First-principles data

compound  case  method  remark  interatomic separation r(Zr-N) for the 3 N atoms closest to Zr [Å]  stretching force constant between zirconium and each of its 3 nearest nitrogen atoms [eV/Å²]  distance between Zr and its 4th closest N neighbour [Å]  Zr–N stretching force constant for the 4th nearest N atom [eV/Å²]
aluminum nitride (AlN)  Zr at the Al position, defect charge of +1  DFT (r2SCAN)  -  2.04  14.8  2.07  12.1
gallium nitride (GaN)  Zr at the Ga position, defect charge of +1  hybrid DFT (HSE06)  from a small supercell, whose images affect the defect strongly  2.04  14.1  2.06  12.5